DFT results

Q: What does DFT-LDA give for the (110) surface of MgScZr2 in Pmm2 (7.7 Å film)?
A: The work function is 4.10 eV.

Q: What does r²SCAN+SOC give for Hg substituting for In in YScInAl in P4mm (1 in 8) (remark: doubtful: it includes the strain energy of another functional's geometry)?
A: The substitutional energy is -0.14 eV.

Task: estimate the DFT-LDA result for Nb2Mo8CuPtAl4 in Cm (remark: doubtful: it includes the strain energy of another functional's geometry).
Answer: E_f -0.14 eV atom⁻¹

Task: estimate the rVV10 result for Nb2WSi2(100) in P4/mbm (d_slab = 9.8 Å).
Answer: work function 4.59 eV

Task: estimate the GAM result for a neutral Zn vacancy (site 1 of 2) in ZrPt5Zn4 in P4/mmm (40-atom cell, from the pure elements) (remark: doubtful: it includes the strain energy of another functional's geometry).
Answer: formation energy 1.85 eV

Task: estimate the HSE result for the (001) surface of YRe4Si2 in P42/mnm (4.1 Å film).
Answer: calculated electronic band gap 0.00 eV

Q: What does MS1 give for the Vac_Rh^{0} defect in Zr4RuRh in P4/mmm (cell size N_atoms = 24)?
A: The density of states N(E) averaged over approximately EF ± 0.4 eV is 0.829 states/eV per atom.

Q: What does r²SCAN give for the Ge_Ga defect (next to 1 P and 3 Sb) in Ga3PSb2 in P3m1 (x_Ge = 16.7%)?
A: The density of states N(E) averaged over approximately EF ± 0.4 eV is 0.221 states/eV per atom.

Q: What does PET-OMat-S (machine-learned potential) give for Ir10CoNi in Cm?
A: The E_f is 0.06 eV atom⁻¹.

Task: estimate the rev-vdW-DF2 result for the Te_P defect in Y6SbP2S3 in C2/m (x_Te = 25%).
Answer: density of states N(E) averaged over approximately EF ± 0.4 eV 0.360 states/eV per atom

Q: What does r²SCAN give for Hf6GaP2(10-10) in P-62m (d_slab = 12.3 Å)?
A: The density of states N(E) averaged over approximately EF ± 0.2 eV is 0.731 states/eV per atom.

Q: What does revTPSS give for the (010) surface of HfSiC2 in Pmc21 (12.4 Å film) (remark: doubtful: it includes the strain energy of another functional's geometry)?
A: The surface energy is 2.11 J m⁻².

Task: estimate the WC result for SnGe2As4 in P-42m.
Answer: calculated HOMO-LUMO energy gap ΔEHL 0.037 eV

Q: What does HSE give for Mg4HgPbSe4Te2 in Cm?
A: The mh* (harmonic average over directions) is 1.059 m_e.

Task: estimate the HSE result for a (101) film of Pt4Ag (about 10 Å thick ({531} on the underlying cubic axes), with Pd for the outermost Pt).
Answer: work function 4.80 eV

Q: What does rVV10 give for the Se_Te defect in SnTe2 in C2/m (1/16 substitution)?
A: The unit-cell edge length a is 7.669 angstrom, the lattice parameter b is 4.431 angstrom, the lattice constant c is 5.725 angstrom, the ⟨d⟩ from the doped site to its 6 NNs is 3.186 angstrom and the volume change per atom is -1.215 %.